Simulation summary

Within GGA-PBEsol, Ge5Sn (space group P2/m) is found to have a shortest distance from Ge to its first shell of neighbours of 2.457 Å and a longest distance from Ge to its first shell of neighbours of 2.614 Å. Within r²SCAN, GeMoSi7W3 (space group Cm) is found to have a shortest distance from Ge to its first shell of neighbours of 2.598 Å and a longest distance from Ge to its first shell of neighbours of 2.673 Å. Within GGA-PBEsol, Ge2NbSi2Ti (space group C2) is found to have a shortest distance from Ge to its first shell of neighbours of 2.560 Å and a longest distance from Ge to its first shell of neighbours of 3.288 Å. GeN4SnZn2 (space group Pc) was studied in GGA-PBEsol, where its shortest distance from Ge to its first shell of neighbours equals 1.863 Å and its longest distance from Ge to its first shell of neighbours equals 1.902 Å. BiGePd2 (space group Cm) was studied in GGA-PBE, where its shortest distance from Ge to its first shell of neighbours equals 2.634 Å and its longest distance from Ge to its first shell of neighbours equals 2.934 Å. Within GGA-PBEsol, SnGe5N8 (space group Pm) is found to have a shortest distance from Ge to its first shell of neighbours of 1.804 Å and a longest distance from Ge to its first shell of neighbours of 1.894 Å. Within GGA-PBEsol, GeMn2MoO7 (space group Cm) is found to have a shortest distance from Ge to its first shell of neighbours of 1.753 Å and a longest distance from Ge to its first shell of neighbours of 1.786 Å. Ge3Se4Sn (space group Pm) was studied in rev-vdW-DF2, where its shortest distance from Ge to its first shell of neighbours equals 2.562 Å and its longest distance from Ge to its first shell of neighbours equals 2.629 Å. Within GGA-PBEsol, GeN2OSi (space group Cm) (-3.6% biaxial strain in the (001) plane) (remark: doubtful) is found to have a shortest distance from Ge to its first shell of neighbours of 1.765 Å. GePt2Si (space group P21/m) was studied in GGA-PBE, where its shortest distance from Ge to its first shell of neighbours equals 2.543 Å and its longest distance from Ge to its first shell of neighbours equals 2.996 Å. Ge3Sn4 (space group C2/m) was studied in GGA-PBE, where its shortest distance from Ge to its first shell of neighbours equals 2.867 Å and its longest distance from Ge to its first shell of neighbours equals 3.728 Å. Ge4SSe3 (space group Pm) was studied in rev-vdW-DF2, where its shortest distance from Ge to its first shell of neighbours equals 2.433 Å and its longest distance from Ge to its first shell of neighbours equals 2.601 Å. Within GGA-PBE, HfNb3Si3Ge (space group Pm) is found to have a shortest distance from Ge to its first shell of neighbours of 2.538 Å and a longest distance from Ge to its first shell of neighbours of 2.885 Å. GeO8Si2Zr (space group C2/m) was studied in r²SCAN, where its shortest distance from Ge to its first shell of neighbours equals 1.873 Å and its longest distance from Ge to its first shell of neighbours equals 1.940 Å. Within GGA-PBEsol, Ge3Si3N8 (space group Pm) is found to have a shortest distance from Ge to its first shell of neighbours of 1.812 Å and a longest distance from Ge to its first shell of neighbours of 1.857 Å. Within GGA-PBEsol, GeSi (space group Cm) is found to have a shortest distance from Ge to its first shell of neighbours of 2.392 Å and a longest distance from Ge to its first shell of neighbours of 2.454 Å.